YNi4B (P6/mmm) ((0001) top surface, current in that plane and perpendicular to [11-20], single crystal with fully diffuse surfaces) was studied in r2SCAN + a Boltzmann size-effect model (remark: not checked against measurements; its bulk resistivity comes from a calculation that missed its lab check), where its electrical resistivity at T = 295 K for a square cross-section interconnect line with 5 nm width equals 78.4 μΩ cm, its electrical resistivity at T = 295 K for a square cross-section interconnect line with 10 nm width equals 52.9 μΩ cm and its electrical resistivity at T = 295 K for a square cross-section interconnect line with 20 nm width equals 40.1 μΩ cm.
Within r2SCAN + a Boltzmann size-effect model, CaZn2Al2 (I4/mmm) (averaged over orientations, single crystal with fully diffuse surfaces) (remark: not checked against measurements; its bulk resistivity comes from a calculation that missed its lab check) is found to have an electrical resistivity at T = 295 K for a square cross-section interconnect line with 5 nm width of 32.1 μΩ cm, an electrical resistivity at T = 295 K for a square cross-section interconnect line with 10 nm width of 20.3 μΩ cm, an electrical resistivity at T = 295 K for a square cross-section interconnect line with 20 nm width of 14.3 μΩ cm and an electrical resistivity at T = 295 K for a square cross-section interconnect line with 50 nm width of 10.8 μΩ cm.